First-principles data

optB88-vdW gives InSe3 (space group P1) (remark: doubtful) a directional harmonic mean hole mass ⟨1/m_h*⟩⁻¹ of 0.932 m_0.